With rev-vdW-DF2, we obtain for the reaction O2* → 2 O* on Ru(0001) precovered with 2.9 C2H5 per nm² (1.02 nm² cell) (remark: this method missed its lab check on clean surfaces' barriers; an adsorbed state may be short-lived; it may split as it lands; the layer rearranges into a higher form than its reference, and a lower one may exist; the search may have missed a lower arrangement of the layer; no saddle, as the path falls straight to the products) an energy of the proposed path's top above the adsorbed reactant of 0.23 eV.

With optB88-vdW//rev-vdW-DF2, we obtain for the dissociation of adsorbed MoF₆ into adsorbed MoF₅ and F on H-precovered Mo(110) (10.7 H atoms per nm²) (surface cell area 1.12 nm²) (remark: the same calculation in rev-vdW-DF2 missed its lab check on clean surfaces' barriers; a bond is so stretched that an adsorbate may be little more than its pieces; an adsorbed state may be short-lived; a ligand has nearly left the adsorbed molecule; the barrier may be too low, as DFT didn't follow the whole path; no saddle was found on the path) an energy of the proposed path's top above the adsorbed reactant of 0.02 eV.

Calculations on the reaction IrH(PF3)4* → Ir(PF3)4* + H* on Ir(111) with rev-vdW-DF2 (remark: this method missed its lab check; no saddle, as the path falls straight to the products; further bonds break past the saddle) yield an energy of the proposed path's top above the adsorbed reactant of 0.11 eV and an energy of the proposed path's top relative to the gas-phase reactant of -0.54 eV.